Calculated properties

Formula; System; Method; Remark; ⁷³Ge Fermi contact hyperfine interaction [MHz]; b(⁷³Ge) (hyperfine tensor with A∥ = a + 2b) [MHz]
germanium; pair made of C at a substitutional site and Bi at a substitutional site (CGe–BiGe), at the measured lattice, charge 0, spin 1/2, about C3v symmetry, nucleus: Ge with 4 Ge at 2.45 Å, 8.37 Å from the atom with the most spin, mean of 3 alike; r2SCAN on HSE06 geometries; the isotropic part lacks core polarization; -11.9; -0.65